* sapphire (Al2O3), Ru_{i}, charge -1, spin 1/2, about C1 symmetry, nucleus: Ru with 4 O at 2.01 to 2.52 Å and 3 Al at 2.19 to 2.28 Å, part of the defect and with the most spin: HSE06 hybrid DFT (remark: transition-metal guests' couplings missed their lab check; this charge is never the stable one; the orbital term is left out, and may be large) isotropic ¹⁰¹Ru hyperfine coupling a -105 MHz, axial ¹⁰¹Ru hyperfine coupling b (A∥ = a + 2b) 24.2 MHz
* 4H-SiC, Ru_{Si}, 4H polytype, charge -1, spin 1/2, on the hexagonal site of Si, about Cs symmetry, nucleus: Ru with 4 C at 2.00 to 2.07 Å, part of the defect and with the most spin: r²SCAN on HSE06 geometries (remark: transition-metal guests' couplings missed their lab check; the orbital term is left out, and may be large) isotropic ¹⁰¹Ru hyperfine coupling a 30.6 MHz, axial ¹⁰¹Ru hyperfine coupling b (A∥ = a + 2b) -26.2 MHz